Computed values

crystal	symmetry	method	remark	d ln M/d ln V	B [GPa]
La2MnGe3	Pmm2	DFT (r2SCAN)	-	0.45	69.3
tetragonal VCoRh2	P4/mmm	DFT (r2SCAN)	-	2.10	222
monoclinic Ni3TeO8	P2	r2SCAN+U	-	1.01	172
orthorhombic Fe6Pd5Pt	Immm	DFT (r2SCAN)	-	0.33	184
tetragonal Y4CuIn3	P4/mmm	DFT (r2SCAN)	-	0.28	64.5
monoclinic IrCl4F6	P21/c	r2SCAN+rVV10	-	0.01	12.1
orthorhombic Fe5As	Cmmm	DFT (r2SCAN)	-	0.75	137
trigonal Ba3CaPt2O9	P-3m1	DFT (r2SCAN)	-	0.06	133
Hf2ZrPd3	P4/mmm	DFT (r2SCAN)	-	8.82	139
SrCo3P2	C2/m	DFT (r2SCAN)	-	0.28	86.8
tetragonal MnPt5Ge	P4/mmm	DFT (r2SCAN)	-	0.30	210
orthorhombic Li2Tm3Ge3	Cmcm	DFT (r2SCAN)	4f moments left out	-0.47	62.7
cubic Pd7Cu	Fm-3m	DFT (r2SCAN)	-	3.92	180
trigonal Ti3VGa2N2	P3m1	DFT (r2SCAN)	-	3.79	170
orthorhombic V3Rh2Ir3	Immm	DFT (r2SCAN)	-	6.35	283
tetragonal Ti2Ni9Pt	P4/mmm	DFT (r2SCAN)	-	4.27	216
tetragonal Rh4Cu3	I4/mmm	DFT (r2SCAN)	-	10.3	213
trigonal Sr3Fe2RuO9	P-3m1	r2SCAN+U	-	0.24	168
orthorhombic PrYbSe3	Cmcm	r2SCAN+rVV10	4f moments left out	-0.46	64.8
MgMnAsO6	P-31c	r2SCAN+U	-	0.43	139
orthorhombic Sr5Ca2Zn	Pbam	DFT (r2SCAN)	-	-0.20	14.5
tetragonal FeNi2InN	P4/mmm	DFT (r2SCAN)	-	1.03	186
Ba2Sr6Mg	Immm	DFT (r2SCAN)	-	-0.05	11.2
tetragonal HfTiMnCo	P4mm	DFT (r2SCAN)	-	2.92	167
rhombohedral Ca3PtO6	R-3	DFT (r2SCAN)	-	0.02	112
hexagonal Y5Sb3	P63/mcm	r2SCAN+rVV10	-	1.75	71.4
Ba8CaMg2	Immm	DFT (r2SCAN)	-	0.22	10.1
La8CuMn7O24	Pm-3m	r2SCAN+U	-	0.32	189
cubic ZnMn4S8	F-43m	DFT (r2SCAN)	-	0.62	63.8
rhombohedral Mg2ZrCo9	R-3m	DFT (r2SCAN)	-	0.72	150
orthorhombic La2AgMnSe5	Cmcm	DFT (r2SCAN)	-	0.34	65.9
orthorhombic BaFeSi	Cmcm	r2SCAN+rVV10	-	0.29	18.5